DFT results

When Na$_{3}$PaO$_{4}$ (Fmmm) is calculated with r2SCAN shifted to the HSE06 gap, the onset of direct absorption at 1 per μm is 5.47 eV, the computed onset above band gap is 0.44 eV, the onset of direct absorption at 10 per μm is 6.23 eV, the direct absorption at 589 nm is 0.00 per μm and the efficiency of an ideal solar cell 0.5 μm thick by direct absorption is 0.0 %.
When CaMgSi2O6 (C2/c) is calculated with r2SCAN shifted to the HSE06 gap, the onset of direct absorption at 1 per μm is 6.98 eV, the computed onset above band gap is 0.47 eV, the onset of direct absorption at 10 per μm is 8.16 eV, the direct absorption at 589 nm is 0.00 per μm and the efficiency of an ideal solar cell 0.5 μm thick by direct absorption is 0.0 %.
We ran r2SCAN+rVV10 shifted to the HSE06 gap on AgCdCl3 (C2/m) and found that its onset of direct absorption at 1 per μm is 3.68 eV, its computed onset above band gap is 0.25 eV, its onset of direct absorption at 10 per μm is 5.23 eV, its direct absorption at 589 nm is 0.00 per μm and its efficiency of an ideal solar cell 0.5 μm thick by direct absorption is 0.7 %.
We ran r2SCAN+rVV10 shifted to the HSE06 gap on K$_{3}$HCl$_{2}$ (P-3m1) and found that its onset of direct absorption at 1 per μm is 5.42 eV, its computed onset above band gap is 0.61 eV, its onset of direct absorption at 10 per μm is 5.47 eV, its direct absorption at 589 nm is 0.00 per μm and its efficiency of an ideal solar cell 0.5 μm thick by direct absorption is 0.0 %.
We ran r2SCAN+rVV10 shifted to the HSE06 gap on NbOCl$_{3}$ (P-42$_{1}$m) and found that its onset of direct absorption at 1 per μm is 4.14 eV, its computed onset above band gap is 0.07 eV, its onset of direct absorption at 10 per μm is 4.19 eV, its direct absorption at 589 nm is 0.00 per μm and its efficiency of an ideal solar cell 0.5 μm thick by direct absorption is 0.0 %.
We ran r2SCAN+U shifted to the HSE06 gap on K2NiF5 (P4/mmm) and found that its onset of direct absorption at 1 per μm is 4.41 eV, its computed onset above band gap is 0.74 eV, its onset of direct absorption at 10 per μm is 5.12 eV, its direct absorption at 589 nm is 0.00 per μm and its efficiency of an ideal solar cell 0.5 μm thick by direct absorption is 0.0 %.
When double perovskite Sr$_{2}$NdBiO$_{6}$ is calculated with r2SCAN shifted to the HSE06 gap (remark: 4f levels left out), the onset of direct absorption at 1 per μm is 4.08 eV, the computed onset above band gap is 0.48 eV, the onset of direct absorption at 10 per μm is 4.33 eV, the direct absorption at 589 nm is 0.00 per μm and the efficiency of an ideal solar cell 0.5 μm thick by direct absorption is 0.0 %.
We ran r2SCAN shifted to the HSE06 gap on Rb3Y2InO6 (C2/m) and found that its onset of direct absorption at 1 per μm is 4.70 eV, its computed onset above band gap is 0.13 eV, its onset of direct absorption at 10 per μm is 5.43 eV, its direct absorption at 589 nm is 0.00 per μm and its efficiency of an ideal solar cell 0.5 μm thick by direct absorption is 0.0 %.